## an O vacancy in amorphous InGaZnO4 (cooled at 3 K/ps), 168-atom sample no. 7
HSE06 + transition-state theory with r2SCAN prefactors results
remark: a learned potential made the glass; not checked against measurements
log10 of the defect's diffusivity in cm²/s (charge +2, at 100 °C): -20.5
log10 of the defect's diffusivity in cm²/s (charge +2, at 200 °C): -16.8
log10 of the defect's diffusivity in cm²/s (charge +2, at 300 °C): -14.3
log10 of the defect's diffusivity in cm²/s (charge +2, at 400 °C): -12.6

## amorphous Si3N4 with surface densities of 4.3 NH2 and 4.3 NH per nm², HfCl4 adsorbed on a full inhibitor layer of benzenethiol (bound by PhSH + NH2* → C6H5S* + NH3; 3.4 per nm²), 1.16 nm² surface unit cell
ωB97M-V//r2SCAN+rVV10 results
remark: not checked against measurements; one patch of a glass that a learned potential made; the slab has a lower form
molecular adsorption energy (negative if bound): -0.55 eV